| Compound | Case | Method | Normal traction at 0% strain [GPa] | Normal traction at 3% strain [GPa] | Normal traction at 6% strain [GPa] | Normal traction at 9% strain [GPa] | Normal traction at 12% strain [GPa] | Normal traction at 13.5% strain [GPa] |
|---|---|---|---|---|---|---|---|---|
| interstitial N at the Σ5 (310)[001] symmetric tilt grain boundary in fcc Cu | one N atom per 0.20 nm² of boundary, pulled along its normal at 0 K with the lateral lattice held, 40-site bicrystal 3.6 Å across at its narrowest with boundaries 12 Å apart, strain counted from the clean bicrystal's length, tension positive | RPBE | -3.3 | 1.0 | 4.8 | 6.6 | 8.6 | 9.3 |